Simulation summary

Pm-3m YAg(110) on P21/c Sr2B2O5(101) / r²SCAN+rVV10 (remark: this method failed a lab check: work of separation) / interfacial work of separation 1.10 J/m²
CuPd(110)–rhombohedral oxyfluoride-structured YOF(0001) interface / r²SCAN+rVV10 (remark: this method failed a lab check: a work of adhesion's change between two substrates) / interfacial work of separation 0.57 J/m² / effective work of adhesion min(W_sep, 2γ_metal) 0.57 J/m² / θc 135 deg
TaN(112̄0) [P6̄m2]/monoclinic NiPS₃(001) junction / r²SCAN+rVV10 (remark: this method failed a lab check: work of separation) / interfacial work of separation 1.41 J/m²
tetragonal Ta₅Si₃(101)/monoclinic Ta₂O₅(100) junction / r²SCAN+rVV10 (remark: this method failed a lab check: work of separation) / interfacial work of separation 2.28 J/m²
hexagonal CaIn₂P₂(0001)/cubic ThO₂(111) junction / r²SCAN+rVV10 / interfacial work of separation 0.78 J/m² / closest atomic contact across the interface 3.18 angstrom / potential step due to the interface dipole 0.29 eV
CuAu(101)–Ti-terminated 211 MAX-structured Ti₂SC(0001) interface / r²SCAN+rVV10 / interfacial work of separation 3.97 J/m² / effective work of adhesion min(W_sep, 2γ_metal) 2.81 J/m² / θc 0 deg / interface spacing 2.31 angstrom
orthorhombic PbO(100)/cubic InAs(110) junction / r²SCAN+rVV10 / interfacial work of separation 0.27 J/m² / closest atomic contact across the interface 3.61 angstrom / potential step due to the interface dipole -0.29 eV
Fm-3m LaMg3(111) on P63/mmc BN(0001) / r²SCAN+rVV10 (remark: this method failed a lab check: work of separation) / interfacial work of separation 0.43 J/m²
cubic GeTe(100)/cubic InSb(100) junction / r²SCAN+rVV10 / interfacial work of separation 0.49 J/m² / closest atomic contact across the interface 2.88 angstrom / potential step due to the interface dipole 0.04 eV
R-3c Ga2O3(01-12) on Pna21 ZnGeN2(010) / r²SCAN+rVV10 / interfacial work of separation 3.05 J/m² / closest atomic contact across the interface 1.83 angstrom / potential step due to the interface dipole -0.37 eV
rhombohedral HgIn(112̄0)/half-Heusler HoNiSb(110) junction / r²SCAN+rVV10 (remark: this method failed a lab check: work of separation) / interfacial work of separation 1.60 J/m²
P3121 BaZnO2(10-10) on R-3m YOF(0001) / r²SCAN+rVV10 / interfacial work of separation 0.82 J/m² / closest atomic contact across the interface 2.00 angstrom / potential step due to the interface dipole -0.47 eV
P4/mcc TaTe4(100) on I4/m Ti4O5(001) / r²SCAN+rVV10 / interfacial work of separation 1.05 J/m² / closest atomic contact across the interface 2.77 angstrom / contact potential Vc 2.77 eV
orthorhombic RuSb₂(110)/SiC(110) [F4̄3m] junction / r²SCAN+rVV10 / interfacial work of separation 2.13 J/m² / closest atomic contact across the interface 2.17 angstrom / potential step due to the interface dipole -1.06 eV
Ni(111)–rock salt-structured VC(001) interface / r²SCAN+rVV10 / interfacial work of separation 3.40 J/m² / effective work of adhesion min(W_sep, 2γ_metal) 3.40 J/m² / θc 68 deg / interface spacing 1.72 angstrom
hexagonal BeO(101̄0)/cubic Si(100) junction / r²SCAN+rVV10 / interfacial work of separation 0.93 J/m² / minimum atom–atom separation across the interface 1.84 angstrom / interface dipole barrier -1.41 eV